Q: What does hybrid DFT (HSE06) give for MgBiO₃ [R3̄] (-2% biaxial strain in the (10-10) plane)?
A: The lowest zone-center optical phonon frequency (negative if imaginary) is 99.71 cm^-1.

Task: estimate the rVV10 result for HRhS₂ [Pmn2₁].
Answer: lowest zone-center optical phonon frequency (negative if imaginary) 95.19 cm^-1